{"formula": "molybdenum", "sg": "Im3̄m", "case": "Ti-Cl pair (Ti on Mo's site and Cl on Mo's site), supercell size 108 sites, actual separation 2.40 Å, lattice-site separation 2.73 Å, 1 shared neighboring host atom", "xc": "DFT (r2SCAN)", "d_min(Cl-Mo) [angstrom]": 2.49, "off-center displacement of Cl [angstrom]": 0.55}